Within r2SCANh, Sr2Sc2Ag2Te3Se3 (Amm2) (remark: doubtful: it includes the strain energy of another functional's geometry) is found to have an energy of mixing from SrScAgTe3 and SrScAgSe3 in the Cmcm structure of 17.01 meV/atom.
monoclinic ordered SrScAgTe0.5Se2.5 (Cm) was studied in r2SCAN+rVV10 (remark: doubtful: it includes the strain energy of another functional's geometry), where its energy of mixing from SrScAgTe3 and SrScAgSe3 in the Cmcm structure equals 4.548 meV/atom.